Relaxed structures from a DFT study of interstitial H in amorphous In-Si oxide (In:Si = 14:1)

They can include metastable forms and reference structures, such as a clean host or a free molecule. Learned potentials proposed many of the starting structures, and made any amorphous part.

A periodic cell (HIn56O92Si4, charge -1), relaxed in r2SCAN:
153
Lattice="12.5592 0 0 0 12.5592 0 0 0 12.5592" pbc="T T T"
O 4.878 1.009 0.145
O 6.321 4.43 0.193
O 7.648 1.932 0.348
In 8.57 4.067 0.438
In 11.355 6.416 0.363
In 9.03 0.218 0.474
O 7.489 9.22 0.513
In 5.325 8.886 0.576
O 10.206 8.167 0.68
H 10.356 2.977 0.955
O 6.115 6.946 0.978
O 3.29 8.385 0.991
In 8.267 7.299 1.189
In 1.511 3.878 1.335
O 9.466 10.855 1.373
O 9.601 5.642 1.533
O 0.102 11.452 1.497
O 6.893 12.193 1.496
O 2.58 1.866 1.564
O 12.527 2.333 1.553
O 3.181 5.407 1.61
In 1.924 9.836 1.606
In 11.255 9.855 1.596
In 4.749 12.022 1.762
O 0.218 5.955 1.894
In 5.478 5.213 1.994
O 2.719 11.671 2.159
In 0.929 0.62 2.436
O 0.296 8.63 2.365
In 7.611 10.276 2.408
O 9.302 0.846 2.522
In 7.24 1.762 2.546
O 8.665 3.357 2.535
O 5.431 9.952 2.502
In 10.758 2.448 2.767
O 5.456 3.236 2.82
Si 0.002 7.118 2.992
O 8.187 8.254 3.179
In 3.571 2.307 3.402
O 1.929 3.919 3.455
O 7.141 5.322 3.502
O 4.884 6.62 3.495
O 11.06 7.147 3.542
O 4.724 0.451 3.592
In 9.318 5.049 3.657
In 2.985 5.784 3.808
O 2.708 9.488 3.842
O 11.769 0.819 3.93
In 4.629 8.695 4.004
O 10.921 10.332 4
O 11.194 4.071 4.054
In 9.804 12.223 4.138
O 1.059 6.732 4.203
O 8.015 11.138 4.246
O 2.054 0.94 4.29
In 2.975 11.584 4.303
In 9.801 8.384 4.594
O 7.108 1.739 4.686
O 0.854 11.176 4.698
In 6.954 6.907 4.807
In 6.363 3.787 4.961
In 0.479 4.456 4.998
Si 12.081 10.418 5.165
O 4.434 2.741 5.311
O 9.037 6.529 5.29
O 3.503 7.449 5.391
O 6.201 8.731 5.381
O 8.518 3.98 5.519
In 1.747 8.429 5.478
In 5.506 0.703 5.633
O 12.336 8.923 5.743
In 0.465 0.687 5.754
O 2.57 4.89 5.834
O 4.42 11.345 5.768
O 9.775 0.639 5.934
O 0.899 2.721 6.141
In 7.323 10.35 6.105
O 5.951 5.58 6.256
O 9.254 9.429 6.261
In 8.455 2.096 6.483
O 11.681 11.313 6.498
In 9.761 5.171 6.835
O 12.03 5.167 6.846
In 3.013 2.992 6.868
In 3.927 6.096 6.901
O 6.9 12.238 6.928
O 6.587 2.867 7.238
O 2.343 9.643 7.324
O 4.214 1.128 7.449
O 1.742 12.263 7.388
O 10.186 3.157 7.596
O 1.713 7.241 7.61
In 3.732 11.61 7.717
In 10.441 0.136 7.836
In 12.308 3.237 7.908
O 12.201 1.118 7.958
O 10.209 6.974 8.027
In 0.48 10.547 7.983
O 4.192 4.457 8.248
O 4.143 7.748 8.22
O 7.295 9.756 8.242
In 6.452 4.785 8.269
In 12.318 6.784 8.261
In 9.709 9.077 8.269
Si 2.652 8.373 8.36
O 8.722 1.148 8.59
O 8.551 4.933 8.597
O 1.865 2.841 8.709
O 9.713 11.083 8.809
In 5.512 1.913 8.877
O 12.05 8.852 8.863
In 7.71 11.793 8.975
In 5.836 8.638 9.184
O 4.487 10.377 9.162
In 1.312 0.787 9.315
O 6.606 6.588 9.38
In 9.018 3.026 9.48
O 0.872 5.509 9.717
O 0.368 11.434 9.811
O 6.158 0.243 9.905
O 11.82 3.478 9.946
O 2.227 8.815 9.853
O 6.859 3.264 9.952
In 8.988 6.474 9.959
In 2.917 4.281 10.068
O 9.047 8.532 10.178
O 3.027 0.066 10.336
O 4.282 2.629 10.494
Si 12.197 4.918 10.613
O 11.049 6.099 10.609
In 3.266 10.599 10.849
In 0.307 8.999 10.877
O 3.871 5.853 11.136
O 5.359 8.314 11.143
O 8.186 11.565 11.329
O 0.775 1.226 11.429
O 9.645 3.382 11.362
In 5.986 6.259 11.439
In 5.947 2.666 11.811
O 8.165 6.104 11.835
In 9.197 9.736 11.845
In 6.242 12.11 11.838
In 2.914 1.588 11.941
O 2.215 3.599 11.942
O 11.343 10.076 11.894
In 12.473 11.883 11.886
O 10.757 0.55 12.006
In 11.567 2.468 12.041
O 0.641 7.35 12.092
O 1.59 10.33 12.079
O 12.308 4.57 12.217
O 4.699 10.836 12.422
In 2.599 6.703 12.545

A periodic cell (HIn56O92Si4, charge -1), relaxed in HSE06:
153
Lattice="12.5592 0 0 0 12.5592 0 0 0 12.5592" pbc="T T T"
O 4.893 0.996 0.131
O 6.318 4.422 0.203
O 7.638 1.917 0.374
In 8.571 4.069 0.44
In 11.349 6.41 0.37
In 9.03 0.208 0.5
O 7.502 9.213 0.516
In 5.335 8.884 0.566
O 10.209 8.168 0.674
H 10.381 3.023 0.974
O 6.113 6.941 0.983
O 3.293 8.395 0.958
In 8.269 7.302 1.186
In 1.536 3.846 1.32
O 9.478 10.849 1.393
O 9.577 5.65 1.544
O 0.117 11.459 1.481
O 6.897 12.176 1.508
O 2.591 1.855 1.561
O 12.542 2.328 1.557
O 3.145 5.399 1.592
In 1.938 9.842 1.577
In 11.266 9.86 1.572
In 4.767 12.012 1.755
O 0.195 5.987 1.89
In 5.481 5.211 2.002
O 2.741 11.657 2.142
O 0.31 8.659 2.336
In 0.927 0.62 2.428
In 7.619 10.264 2.412
O 9.305 0.855 2.542
O 8.653 3.362 2.527
O 5.444 9.929 2.49
In 7.247 1.777 2.557
In 10.77 2.446 2.76
O 5.442 3.244 2.83
Si 0.01 7.155 2.981
O 8.195 8.246 3.173
In 3.576 2.292 3.401
O 1.918 3.913 3.448
O 7.115 5.319 3.539
O 4.835 6.592 3.478
O 11.082 7.208 3.549
O 4.726 0.445 3.58
In 9.295 5.027 3.662
In 2.955 5.771 3.795
O 2.738 9.496 3.838
O 11.776 0.823 3.938
O 11.185 4.065 4.041
In 4.636 8.66 3.976
O 10.933 10.345 4.033
In 9.814 12.223 4.144
O 1.08 6.768 4.174
O 2.052 0.931 4.263
O 8.059 11.091 4.253
In 2.98 11.584 4.279
In 9.79 8.395 4.582
O 7.089 1.752 4.691
O 0.868 11.187 4.728
In 6.974 6.892 4.845
In 6.345 3.785 4.978
In 0.471 4.422 4.989
Si 12.096 10.425 5.186
O 4.422 2.727 5.317
O 9.053 6.518 5.28
O 6.213 8.72 5.344
O 3.512 7.46 5.394
O 8.51 3.987 5.531
In 1.772 8.45 5.458
In 5.499 0.701 5.633
In 0.487 0.689 5.749
O 2.572 4.891 5.823
O 12.373 8.936 5.754
O 4.386 11.388 5.769
O 9.755 0.642 5.933
In 7.338 10.321 6.107
O 0.911 2.714 6.151
O 5.944 5.578 6.269
O 9.238 9.363 6.286
In 8.459 2.112 6.483
O 11.693 11.309 6.52
In 9.76 5.175 6.846
O 12.033 5.15 6.82
In 3.02 3.007 6.881
In 3.915 6.106 6.895
O 6.892 12.21 6.9
O 6.593 2.874 7.252
O 2.331 9.654 7.315
O 1.74 12.282 7.411
O 4.232 1.138 7.468
O 10.176 3.177 7.603
O 1.728 7.25 7.605
In 3.722 11.628 7.711
In 10.439 0.147 7.824
In 12.301 3.244 7.912
O 12.19 1.135 7.953
O 10.246 6.954 8.048
In 0.492 10.557 7.996
O 4.18 4.474 8.245
In 12.344 6.785 8.214
O 4.137 7.76 8.212
O 7.248 9.76 8.244
In 6.449 4.785 8.278
In 9.762 9.07 8.279
Si 2.652 8.392 8.351
O 8.725 1.157 8.576
O 8.545 4.949 8.609
O 1.864 2.856 8.716
O 9.686 11.087 8.757
In 5.538 1.9 8.887
O 12.059 8.855 8.861
In 7.701 11.79 8.932
In 5.813 8.638 9.186
O 4.445 10.384 9.154
In 1.294 0.803 9.321
O 6.58 6.575 9.389
In 9.015 3.033 9.48
O 0.785 5.536 9.693
O 2.215 8.836 9.837
O 0.336 11.465 9.8
O 6.182 0.225 9.903
O 11.781 3.49 9.939
O 6.866 3.252 9.957
In 8.973 6.482 9.975
In 2.949 4.258 10.08
O 9.064 8.536 10.167
O 2.998 0.078 10.355
O 4.312 2.62 10.494
Si 12.152 4.923 10.62
O 10.976 6.067 10.713
In 3.263 10.621 10.849
In 0.311 8.99 10.878
O 3.859 5.848 11.144
O 5.382 8.307 11.144
O 0.761 1.229 11.426
O 9.62 3.33 11.377
In 5.977 6.258 11.447
O 8.203 11.561 11.362
In 5.961 2.661 11.82
O 8.141 6.104 11.836
In 9.199 9.728 11.847
In 6.264 12.104 11.839
In 2.925 1.574 11.938
O 2.242 3.568 11.932
O 11.347 10.076 11.885
In 12.465 11.888 11.876
In 11.566 2.468 12.048
O 10.764 0.554 12.066
O 0.645 7.343 12.075
O 1.587 10.333 12.058
O 12.332 4.552 12.211
O 4.718 10.834 12.404
In 2.59 6.705 12.548

A periodic cell (HIn56O92Si4, charge +1), relaxed in r2SCAN:
153
Lattice="12.5592 0 0 0 12.5592 0 0 0 12.5592" pbc="T T T"
O 6.276 4.455 0.148
O 4.858 1.016 0.157
In 2.405 6.802 0.185
In 11.341 6.457 0.326
O 7.655 1.99 0.387
In 8.52 4.153 0.401
In 9.004 0.215 0.492
O 7.476 9.229 0.479
In 5.311 8.877 0.568
O 10.205 8.201 0.655
O 6.16 6.952 0.989
O 3.277 8.423 1.068
In 8.297 7.344 1.202
In 1.425 3.9 1.344
O 9.449 10.859 1.384
O 12.286 2.435 1.504
O 9.634 5.671 1.493
O 0.105 11.479 1.509
O 6.905 12.195 1.451
O 2.432 1.901 1.562
O 3.173 5.42 1.606
In 1.916 9.908 1.642
In 11.246 9.881 1.597
O 0.292 6.032 1.821
In 4.775 12.009 1.77
In 5.509 5.223 2.007
O 2.733 11.726 2.164
O 8.892 3.36 2.412
O 0.296 8.662 2.364
In 7.599 10.275 2.396
In 0.886 0.645 2.457
In 7.282 1.822 2.544
O 5.432 9.946 2.489
O 9.305 0.843 2.555
O 5.47 3.231 2.769
In 10.759 2.406 2.968
Si 0.015 7.144 2.975
O 8.201 8.26 3.181
In 3.567 2.312 3.372
O 1.912 3.934 3.443
O 7.195 5.278 3.475
O 4.917 6.601 3.51
O 11.059 7.136 3.493
O 4.73 0.473 3.58
In 9.378 5.088 3.63
In 2.998 5.783 3.817
O 11.801 0.81 3.948
O 2.718 9.513 3.856
In 4.629 8.696 4.004
O 10.907 10.35 3.985
O 11.231 4.116 4.09
O 1.056 6.734 4.189
O 7.933 11.152 4.242
In 9.734 12.183 4.17
O 2.066 0.962 4.295
In 2.991 11.608 4.306
In 9.826 8.381 4.602
O 7.135 1.772 4.665
O 0.856 11.193 4.673
In 6.973 6.895 4.78
In 6.379 3.797 4.99
In 0.506 4.494 5.037
Si 12.084 10.435 5.137
O 4.451 2.757 5.278
O 9.054 6.525 5.274
O 3.491 7.432 5.372
O 6.196 8.703 5.378
O 8.552 3.968 5.504
In 1.745 8.435 5.475
In 5.533 0.709 5.607
O 12.326 8.931 5.699
In 0.49 0.676 5.769
O 2.582 4.883 5.835
O 4.459 11.344 5.754
O 9.802 0.684 5.913
O 0.893 2.719 6.132
In 7.28 10.344 6.107
O 9.236 9.458 6.236
O 5.976 5.581 6.265
In 8.46 2.105 6.52
O 11.687 11.323 6.478
In 3.018 2.967 6.824
In 9.76 5.16 6.836
O 12.027 5.165 6.882
In 3.948 6.098 6.892
O 6.934 12.269 6.918
O 6.583 2.881 7.245
O 2.348 9.635 7.316
O 4.224 1.132 7.427
O 1.76 12.248 7.379
O 10.184 3.151 7.627
O 1.683 7.241 7.61
In 3.758 11.598 7.697
In 10.434 0.134 7.817
In 12.294 3.208 7.891
O 12.208 1.091 7.977
O 10.174 6.991 7.997
In 0.478 10.543 7.957
O 4.122 7.726 8.242
In 9.687 9.098 8.242
O 7.268 9.767 8.245
O 4.176 4.475 8.268
In 6.471 4.779 8.289
In 12.29 6.796 8.27
Si 2.631 8.363 8.36
O 8.742 1.164 8.621
O 8.572 4.909 8.637
O 1.851 2.79 8.667
O 12.023 8.865 8.832
O 9.709 11.092 8.806
In 5.505 1.919 8.875
In 7.71 11.812 8.975
In 5.812 8.644 9.192
O 4.484 10.384 9.175
In 1.332 0.746 9.298
O 6.6 6.582 9.393
In 9.064 3.023 9.554
O 0.939 5.467 9.734
O 0.413 11.379 9.827
O 6.151 0.259 9.91
O 11.822 3.477 9.943
In 9.012 6.508 9.914
O 2.213 8.813 9.853
O 6.899 3.243 9.981
In 2.814 4.212 9.965
O 9.038 8.55 10.165
O 3.039 0.086 10.348
O 4.279 2.67 10.49
O 11.092 6.103 10.517
Si 12.224 4.92 10.599
In 0.283 9.084 10.832
In 3.239 10.611 10.845
O 5.274 8.238 11.141
O 8.188 11.594 11.32
O 0.793 1.231 11.415
O 3.838 5.717 11.398
O 9.714 3.308 11.505
In 6.081 6.287 11.459
In 5.957 2.635 11.81
O 8.225 6.093 11.814
In 9.193 9.765 11.825
In 6.223 12.08 11.823
In 2.919 1.594 11.948
O 11.328 10.121 11.896
In 12.48 11.898 11.906
In 11.633 2.448 11.967
O 2.275 3.641 11.966
H 3.766 4.948 12.005
O 0.569 7.397 12.025
O 10.766 0.576 12.088
O 1.585 10.339 12.102
O 12.301 4.588 12.21
O 4.686 10.819 12.413

A periodic cell (HIn56O92Si4, charge +1), relaxed in HSE06:
153
Lattice="12.5592 0 0 0 12.5592 0 0 0 12.5592" pbc="T T T"
O 4.871 1.009 0.137
O 6.28 4.456 0.158
In 2.402 6.815 0.18
In 11.337 6.459 0.328
O 7.645 1.99 0.417
In 8.526 4.163 0.396
In 8.997 0.204 0.52
O 7.493 9.22 0.482
In 5.323 8.881 0.559
O 10.208 8.204 0.652
O 6.16 6.951 0.995
O 3.28 8.439 1.032
In 8.302 7.35 1.202
In 1.438 3.888 1.326
O 9.463 10.858 1.411
O 6.911 12.166 1.438
O 12.289 2.43 1.51
O 9.614 5.68 1.502
O 0.119 11.488 1.496
O 2.435 1.899 1.553
O 3.127 5.423 1.586
In 1.926 9.917 1.611
In 11.257 9.888 1.575
O 0.259 6.058 1.818
In 4.795 12.006 1.758
In 5.519 5.224 2.017
O 2.759 11.714 2.142
O 0.304 8.688 2.341
In 0.879 0.655 2.443
O 8.906 3.369 2.41
In 7.607 10.264 2.397
O 5.445 9.928 2.477
O 9.294 0.855 2.58
In 7.296 1.869 2.559
O 5.457 3.237 2.764
In 10.767 2.404 2.966
Si 0.015 7.175 2.966
O 8.205 8.248 3.176
In 3.572 2.302 3.365
O 1.903 3.932 3.43
O 7.174 5.266 3.517
O 4.877 6.578 3.494
O 11.072 7.185 3.503
O 4.735 0.472 3.564
In 9.364 5.075 3.641
In 2.97 5.778 3.801
O 2.746 9.521 3.845
O 11.807 0.818 3.952
In 4.637 8.668 3.976
O 10.915 10.361 4.02
O 11.225 4.11 4.085
O 1.072 6.765 4.161
In 9.737 12.181 4.173
O 2.062 0.955 4.261
O 7.978 11.096 4.251
In 2.994 11.611 4.274
In 9.81 8.389 4.59
O 7.117 1.79 4.672
O 0.868 11.203 4.704
In 6.986 6.879 4.813
In 6.362 3.796 5.025
In 0.506 4.46 5.027
Si 12.095 10.44 5.159
O 4.441 2.746 5.279
O 9.065 6.517 5.271
O 6.205 8.693 5.343
O 3.494 7.437 5.366
In 1.769 8.462 5.447
O 8.549 3.976 5.525
In 5.527 0.703 5.601
O 12.362 8.941 5.71
O 4.418 11.389 5.749
In 0.515 0.674 5.761
O 2.58 4.882 5.818
O 9.777 0.68 5.914
O 0.907 2.707 6.142
In 7.299 10.309 6.115
O 5.961 5.579 6.279
O 9.225 9.384 6.269
In 8.467 2.122 6.524
O 11.697 11.316 6.502
In 3.026 2.981 6.835
O 12.039 5.143 6.864
In 9.764 5.164 6.853
In 3.924 6.109 6.886
O 6.917 12.233 6.89
O 6.589 2.893 7.264
O 2.333 9.639 7.3
O 4.24 1.146 7.442
O 1.757 12.263 7.401
O 10.177 3.169 7.641
O 1.716 7.237 7.614
In 3.751 11.62 7.688
In 10.432 0.138 7.806
In 12.288 3.208 7.896
O 12.195 1.101 7.974
O 10.233 6.956 8.035
In 0.493 10.548 7.967
In 12.339 6.782 8.231
O 4.126 7.746 8.224
O 4.147 4.492 8.262
In 6.463 4.783 8.301
In 9.755 9.082 8.255
O 7.223 9.77 8.251
Si 2.64 8.386 8.35
O 8.743 1.168 8.604
O 8.563 4.924 8.649
O 1.843 2.799 8.671
O 12.043 8.857 8.828
O 9.683 11.09 8.753
In 5.524 1.908 8.89
In 7.701 11.804 8.933
In 5.792 8.646 9.195
O 4.436 10.389 9.159
In 1.311 0.756 9.304
O 6.569 6.566 9.408
In 9.052 3.026 9.553
O 0.872 5.48 9.723
O 2.208 8.835 9.836
O 0.382 11.4 9.818
O 6.17 0.236 9.901
O 11.796 3.482 9.946
In 9.015 6.505 9.935
O 6.906 3.227 9.991
In 2.816 4.197 9.967
O 9.066 8.546 10.154
O 3.01 0.101 10.365
O 4.302 2.671 10.485
Si 12.191 4.914 10.621
O 11.03 6.066 10.648
In 0.292 9.08 10.833
In 3.238 10.636 10.844
O 5.303 8.239 11.144
O 8.206 11.589 11.344
O 0.776 1.232 11.414
O 3.822 5.72 11.398
O 9.697 3.285 11.508
In 6.077 6.288 11.469
In 5.962 2.642 11.823
O 8.208 6.094 11.817
In 9.195 9.757 11.822
In 6.244 12.077 11.817
In 2.927 1.59 11.942
O 11.331 10.12 11.888
In 12.466 11.902 11.896
In 11.625 2.441 11.973
O 2.3 3.623 11.952
H 3.741 4.955 12.002
O 0.576 7.396 12.014
O 10.764 0.578 12.14
O 1.583 10.348 12.081
O 12.331 4.556 12.222
O 4.706 10.82 12.391

A periodic cell (HIn56O92Si4, charge +1), relaxed in r2SCAN:
153
Lattice="12.5592 0 0 0 12.5592 0 0 0 12.5592" pbc="T T T"
O 4.842 1.019 0.196
O 6.272 4.437 0.155
In 11.351 6.47 0.342
O 7.633 1.965 0.394
In 8.494 4.169 0.399
H 3.376 4.653 0.446
In 8.995 0.21 0.508
O 7.484 9.24 0.502
In 5.327 8.879 0.584
O 10.199 8.205 0.674
O 6.154 6.95 0.976
O 3.277 8.374 0.957
O 3.308 5.323 1.171
In 8.28 7.34 1.187
In 1.272 3.932 1.325
O 9.456 10.868 1.42
O 12.229 2.426 1.515
O 9.617 5.676 1.501
O 0.089 11.477 1.514
O 6.898 12.181 1.475
O 2.374 1.915 1.589
In 1.937 9.835 1.626
In 11.251 9.874 1.604
In 4.766 11.995 1.78
O 0.233 5.962 1.869
In 5.53 5.226 1.997
O 2.724 11.677 2.163
O 8.844 3.375 2.425
O 0.298 8.632 2.354
In 7.604 10.268 2.417
In 0.863 0.626 2.467
In 7.252 1.816 2.544
O 5.43 9.929 2.509
O 9.285 0.85 2.571
O 5.458 3.244 2.78
In 10.716 2.403 2.983
Si 0.023 7.121 2.986
O 8.207 8.25 3.195
In 3.554 2.316 3.359
O 1.958 4.045 3.385
O 4.745 6.598 3.378
O 7.147 5.337 3.517
O 11.073 7.135 3.526
O 4.717 0.477 3.581
In 9.36 5.1 3.63
O 2.728 9.478 3.866
O 11.786 0.807 3.963
In 3.003 5.774 4.001
In 4.639 8.67 4.013
O 10.927 10.338 4.004
O 11.218 4.108 4.091
O 1.069 6.745 4.211
In 9.749 12.176 4.17
O 2.055 0.963 4.288
O 7.954 11.139 4.262
In 2.987 11.598 4.296
In 9.839 8.394 4.6
O 7.115 1.778 4.667
O 0.873 11.188 4.679
In 7.033 6.914 4.867
In 6.361 3.803 4.998
In 0.485 4.481 5.038
Si 12.103 10.435 5.154
O 4.418 2.777 5.274
O 9.089 6.529 5.298
O 3.532 7.428 5.439
O 6.203 8.708 5.387
O 8.543 3.984 5.496
In 1.777 8.441 5.511
In 5.521 0.712 5.612
O 12.359 8.944 5.745
In 0.498 0.68 5.779
O 4.443 11.347 5.756
O 9.784 0.675 5.918
O 2.543 4.889 5.915
O 0.903 2.72 6.141
In 7.296 10.354 6.128
O 5.967 5.596 6.269
O 9.238 9.431 6.257
In 8.46 2.115 6.51
O 11.699 11.345 6.477
In 9.779 5.154 6.847
In 3.027 2.966 6.87
O 12.035 5.167 6.865
O 6.918 12.275 6.93
In 3.946 6.094 6.987
O 6.591 2.883 7.233
O 4.227 1.135 7.436
O 2.345 9.642 7.377
O 1.763 12.264 7.391
O 10.196 3.142 7.601
O 1.738 7.234 7.641
In 3.759 11.601 7.705
In 10.439 0.158 7.822
In 12.313 3.227 7.915
O 12.217 1.107 8.003
O 10.211 6.973 8.043
In 0.475 10.563 7.967
O 4.224 4.411 8.247
In 12.328 6.796 8.248
O 4.16 7.764 8.25
In 6.49 4.777 8.294
In 9.721 9.093 8.26
O 7.276 9.79 8.255
Si 2.663 8.369 8.409
O 8.744 1.172 8.629
O 8.589 4.904 8.64
O 1.852 2.837 8.72
O 12.043 8.866 8.831
O 9.727 11.1 8.798
In 5.524 1.921 8.875
In 7.726 11.819 8.994
In 5.84 8.663 9.211
O 4.463 10.387 9.19
In 1.34 0.765 9.319
O 6.635 6.602 9.374
In 9.083 3.029 9.557
O 0.82 5.497 9.724
O 0.432 11.373 9.843
O 6.154 0.257 9.921
O 11.723 3.496 9.939
In 8.966 6.516 9.938
O 2.244 8.748 9.926
O 6.901 3.248 9.979
In 2.906 4.234 10.048
O 9.039 8.564 10.171
O 3.025 0.091 10.388
O 4.286 2.621 10.501
Si 12.144 4.925 10.62
O 10.984 6.081 10.68
In 0.266 9.084 10.84
In 3.24 10.619 10.871
O 3.858 5.866 10.981
O 5.307 8.283 11.154
O 8.182 11.591 11.333
O 0.769 1.24 11.424
In 5.978 6.255 11.422
O 9.675 3.274 11.532
In 5.947 2.631 11.811
O 8.155 6.093 11.818
In 9.19 9.767 11.839
In 6.22 12.096 11.841
O 11.318 10.122 11.903
In 12.479 11.895 11.918
In 2.903 1.589 11.984
In 11.594 2.427 11.965
O 2.282 3.626 12.014
O 0.589 7.399 12.026
O 10.749 0.551 12.084
O 1.576 10.338 12.111
O 12.303 4.546 12.218
In 2.601 6.908 12.239
O 4.691 10.826 12.431

A periodic cell (HIn56O92Si4, charge +1), relaxed in HSE06:
153
Lattice="12.5592 0 0 0 12.5592 0 0 0 12.5592" pbc="T T T"
O 4.854 1.006 0.18
O 6.278 4.435 0.168
O 7.626 1.958 0.423
In 8.501 4.182 0.392
H 3.345 4.652 0.414
In 11.351 6.475 0.35
In 8.989 0.196 0.534
O 7.502 9.229 0.502
In 5.338 8.878 0.569
O 10.206 8.207 0.669
O 3.282 8.39 0.915
O 6.154 6.947 0.982
O 3.254 5.302 1.148
In 8.284 7.344 1.187
In 1.284 3.919 1.319
O 9.469 10.864 1.444
O 12.232 2.434 1.518
O 9.596 5.685 1.514
O 0.102 11.491 1.502
O 6.904 12.149 1.461
O 2.376 1.909 1.591
In 1.951 9.842 1.593
In 11.262 9.882 1.581
In 4.789 11.986 1.77
O 0.225 5.991 1.863
In 5.532 5.226 2.007
O 2.754 11.657 2.147
O 0.314 8.659 2.326
O 8.853 3.383 2.421
In 7.612 10.254 2.416
In 0.858 0.634 2.462
O 5.443 9.904 2.494
O 9.276 0.86 2.596
In 7.265 1.859 2.558
O 5.446 3.247 2.774
In 10.723 2.401 2.978
Si 0.034 7.155 2.976
O 8.218 8.243 3.189
O 4.673 6.577 3.334
In 3.563 2.3 3.356
O 1.934 4.043 3.387
O 11.092 7.19 3.52
O 4.725 0.472 3.566
In 9.34 5.083 3.639
O 7.114 5.333 3.562
O 2.76 9.483 3.869
O 11.796 0.821 3.966
In 2.969 5.764 4.016
In 4.646 8.628 3.978
O 10.934 10.355 4.035
O 11.208 4.102 4.083
O 1.08 6.779 4.193
In 9.748 12.177 4.176
O 2.058 0.955 4.263
O 7.99 11.091 4.267
In 2.995 11.596 4.27
In 9.833 8.405 4.583
O 7.099 1.798 4.673
O 0.887 11.201 4.695
In 7.062 6.901 4.915
In 6.345 3.804 5.033
In 0.473 4.442 5.037
Si 12.118 10.446 5.167
O 4.41 2.77 5.277
O 9.112 6.519 5.287
O 6.209 8.694 5.349
O 3.536 7.418 5.435
O 8.539 3.995 5.516
In 1.8 8.461 5.494
In 5.519 0.709 5.608
In 0.524 0.677 5.772
O 12.393 8.962 5.752
O 4.407 11.395 5.757
O 9.766 0.677 5.917
O 2.538 4.883 5.921
In 7.308 10.323 6.128
O 0.912 2.706 6.157
O 5.962 5.597 6.289
O 9.219 9.361 6.276
In 8.469 2.133 6.514
O 11.718 11.352 6.492
In 3.035 2.974 6.887
O 12.041 5.146 6.853
In 9.784 5.157 6.863
O 6.909 12.244 6.9
In 3.933 6.101 6.99
O 6.601 2.89 7.252
O 2.335 9.65 7.356
O 1.76 12.282 7.414
O 4.246 1.15 7.453
O 10.192 3.158 7.615
O 1.746 7.244 7.639
In 3.75 11.623 7.699
In 10.439 0.169 7.812
In 12.312 3.229 7.928
O 12.205 1.12 8.015
In 0.487 10.57 7.975
O 10.245 6.952 8.06
O 4.217 4.426 8.248
In 12.35 6.791 8.224
O 4.151 7.776 8.242
In 6.487 4.776 8.309
In 9.772 9.082 8.263
O 7.23 9.792 8.253
Si 2.66 8.392 8.397
O 8.746 1.177 8.616
O 1.856 2.847 8.729
O 8.583 4.915 8.651
O 9.699 11.099 8.737
O 12.051 8.869 8.826
In 5.547 1.909 8.891
In 7.718 11.812 8.951
In 5.817 8.664 9.208
O 4.418 10.392 9.176
In 1.319 0.775 9.331
O 6.615 6.589 9.384
In 9.072 3.031 9.558
O 0.757 5.514 9.709
O 0.402 11.393 9.835
O 6.174 0.235 9.913
O 11.71 3.496 9.948
O 2.23 8.782 9.903
O 6.908 3.233 9.991
In 8.96 6.519 9.951
In 2.937 4.213 10.061
O 9.065 8.563 10.156
O 2.997 0.103 10.406
O 4.315 2.616 10.507
Si 12.115 4.927 10.631
O 10.935 6.051 10.748
In 0.27 9.087 10.837
In 3.237 10.641 10.87
O 3.847 5.862 11
O 5.342 8.28 11.151
O 0.752 1.238 11.427
In 5.974 6.258 11.43
O 8.199 11.584 11.352
O 9.661 3.258 11.534
In 5.957 2.631 11.831
O 8.14 6.095 11.819
In 9.191 9.758 11.833
In 6.241 12.086 11.835
O 11.319 10.124 11.895
In 12.463 11.902 11.911
In 2.91 1.579 11.986
In 11.588 2.427 11.969
O 2.288 3.594 12
O 0.589 7.4 12.005
O 10.747 0.561 12.138
O 1.571 10.348 12.092
O 12.317 4.537 12.221
In 2.584 6.895 12.257
O 4.708 10.822 12.408
